DFT results

optB88-vdW on rev-vdW-DF2 geometries gives an ordered monolayer of the phosphonic acid C4H11O3P (R-PO(OH)2 → RPO3H* + H*, R = butyl, H* on a surface anion) on bare anatase TiO2(101) (5.17 molecules per nm², 2 per cell) (remark: this kind of calculation missed its lab check; such changes were mostly too negative; protons moved, so the layer isn't quite the equation's product) a change in work function on coating (the step in the vacuum level, with no band bending) of -1.51 eV.
r2SCAN+rVV10 on rev-vdW-DF2 geometries predicts that an ordered monolayer of the phosphonic acid C8H19O3P (R-PO(OH)2 → RPO3* + H2, R = octyl) on bare Cu(111) substrate (5.21 molecules per square nanometre, with 2 in the computational cell) (remark: this kind of calculation missed its lab check; such changes were mostly too negative; includes a rearrangement of the surface) has a change in work function on coating of -0.57 eV.
r2SCAN+rVV10 on rev-vdW-DF2 geometries gives an ordered monolayer of the sulfonic acid C10H5F17O3S (R-SO3H → RSO3* + ½ H2, R = 1H,1H,2H,2H-perfluorodecyl) on bare W(110) substrate (2.36 molecules per square nanometre, with 1 in the computational cell) (remark: this kind of calculation missed its lab check; such changes were mostly too negative) a change in work function on coating of -1.87 eV.
BEEF-vdW on rev-vdW-DF2 geometries gives an ordered monolayer of the carboxylic acid C12H24O2 (R-COOH → RCOO* + ½ H2, R = undecyl) on bare Ru(0001) (5.29 molecules per nm², 1 per cell) (remark: this kind of calculation missed its lab check; such changes were mostly too negative) a change in work function on coating of -1.60 eV.